an interstitial H2 molecule in amorphous In-Ga-Zn oxide (In:Ga:Zn = 3:1:1) (mean over sites beside voids) was studied in DD-PBE0 (remark: a learned potential made the glass; not checked against measurements), where its lowest single-hop barrier for H₂ dissociation into a metal-bound H and a hydroxyl in charge state 0 equals 0.57 eV and its minimum E_a for one intersite jump of H₂ (q = 0) equals 1.07 eV.

Within ωB97M-V//ωB97X-D3(BJ), the gas-phase dissociation GeClI2⁺ → GeI2⁺ + Cl (remark: not checked against measurements) is found to have a 0 K dissociation energy of 3.30 eV.

Within scalar-relativistic CCSD(T), a neutral Co atom interacting with a neutral Os atom in vacuum (lowest-lying state found, unrestricted orbitals) (remark: unlike r2SCAN's) is found to have a N_α − N_β at R = 1 Å of 1 and a N_α − N_β at R = 1.5 Å of 1.

Within rev-vdW-DF2, Mo(CH₂CHCH₂) on Mo(110) is found to have a shortest bond from adsorbate Mo to surface Mo of 2.39 Å, a nearest surface Mo distance from adsorbate C of 2.14 Å, a nearest surface Mo distance from adsorbate H of 2.14 Å, a longest C-H bond length in the adsorbate of 1.14 Å, an internal Mo-C bond length of the adsorbate of 2.47 Å and a length of the longest C-C bond within the adsorbed species of 1.49 Å.

The N vacancy adjacent to P incorporated on the Si sublattice in beta-Si₃N₄ (lowest formation energy configuration for each q) was studied in hybrid DFT (HSE06) (remark: not checked against measurements), where its change in defect formation energy at -1.5% volumetric strain under hydrostatic deformation, charge state 0 equals -100 meV, its change in defect formation energy at +1.5% volumetric strain under hydrostatic deformation, charge state 0 equals 84 meV, its E_form(ε_biax = -2%) − E_form(ε_biax = 0), (001) plane, q = 0 equals -551 meV, its E_form(ε_biax = +2%) − E_form(ε_biax = 0), (001) plane, q = 0 equals 343 meV, its change in defect formation energy at -1% strain under uniaxial stress along [100] for charge state 0, most favorable orientation equals -102 meV and its change in defect formation energy at +1% strain under uniaxial stress along [100] for charge state 0, most favorable orientation equals 28 meV.

Within hybrid DFT (HSE06), C incorporated on the O sublattice in alpha-SnO (P4/nmm, tetragonal) (remark: a further charge may be stable; a charge may not be stable; this method missed its lab check) is found to have a lower limit of the stable charge states of -2 e.

Within PBEsol ΔSCF on r²SCAN+rVV10 geometries, a surface Ru atom (bonded to 6 Al and 4 Ru, and to S of the adsorbate; 0.1 Å above the adsorbate-free surface's top heavy atom; one of 2 alike) beside reacted COS (split into CO (on Ru) and S (on Al and Ru)) on clean (110)-oriented RuAl surface (adsorbed at a surface density of 1.00 × 10¹⁴ per cm²) (remark: its lab check passed, but had no case like this; other products may be lower) is found to have a ΔE_B(Ru 3d5/2) relative to the substrate line of 0.30 eV.

CH₃C(O)CHO* dissociation to CH₃C(O)CO* + H* at the (111) surface of copper was studied in RPBE//rev-vdW-DF2, where its apparent activation energy relative to the gas-phase reactant equals 1.11 eV.